CsTlGe2Cl6 (space group P4/mmm) / r²SCAN (remark: doubtful: it includes the strain energy of another functional's geometry) / ΔEf: -1.25 eV/atom